Zr2Ni3Sn2 in R3m, 119Sn Mössbauer spectrum; r²SCAN; mean isomer shift δ with respect to CaSnO3 or SnO2: 1.39 mm/s
Nb12InSn3 in Pmmm, 119Sn Mössbauer spectrum; r²SCAN; mean isomer shift δ with respect to CaSnO3 or SnO2: 1.40 mm/s
Sn3MoF9 in Cc, Mössbauer hyperfine parameters of 119Sn; r²SCAN; mean isomer shift δ with respect to CaSnO3 or SnO2: 3.42 mm/s
Sc2AgSn3 in C2/c, Mössbauer hyperfine parameters of 119Sn; r²SCAN; mean isomer shift δ with respect to CaSnO3 or SnO2: 2.10 mm/s
Pd6PtSn12 in R-3, Mössbauer hyperfine parameters of 119Sn; r²SCAN; mean isomer shift δ with respect to CaSnO3 or SnO2: 2.12 mm/s
CaCdSn in P-62m, Mössbauer hyperfine parameters of 119Sn; r²SCAN; mean isomer shift δ with respect to CaSnO3 or SnO2: 1.87 mm/s
Ca2Cu4InSn3 in P-4m2, Mössbauer hyperfine parameters of 119Sn; r²SCAN; mean isomer shift δ with respect to CaSnO3 or SnO2: 1.81 mm/s
Ca5Sn3H in I4/mcm, 119Sn Mössbauer spectrum; r²SCAN; mean isomer shift δ with respect to CaSnO3 or SnO2: 1.90 mm/s
Mg2Pt3Sn2 in R3m, 119Sn Mössbauer spectrum; r²SCAN; mean isomer shift δ with respect to CaSnO3 or SnO2: 1.50 mm/s
Sr2Rh4IrSn3 in P-4m2, Mössbauer hyperfine parameters of 119Sn; r²SCAN; mean isomer shift δ with respect to CaSnO3 or SnO2: 1.73 mm/s
LaNiPdSn2 in P4/nmm, 119Sn Mössbauer spectrum; r²SCAN; mean isomer shift δ with respect to CaSnO3 or SnO2: 1.73 mm/s
HfTi12Sn3 in Pmmm, Mössbauer hyperfine parameters of 119Sn; r²SCAN; mean isomer shift δ with respect to CaSnO3 or SnO2: 1.52 mm/s
MgSn3Br8 in C222, Mössbauer hyperfine parameters of 119Sn; r2SCAN+rVV10; mean isomer shift δ with respect to CaSnO3 or SnO2: 4.17 mm/s
Ba2Pd4Sn3As in P-4m2, Mössbauer hyperfine parameters of 119Sn; r²SCAN; mean isomer shift δ with respect to CaSnO3 or SnO2: 2.02 mm/s
CaMgSn in P-62m, Mössbauer hyperfine parameters of 119Sn; r²SCAN; mean isomer shift δ with respect to CaSnO3 or SnO2: 1.79 mm/s
Ba2Pt4AuSn3 in P-4m2, Mössbauer hyperfine parameters of 119Sn; r²SCAN; mean isomer shift δ with respect to CaSnO3 or SnO2: 1.82 mm/s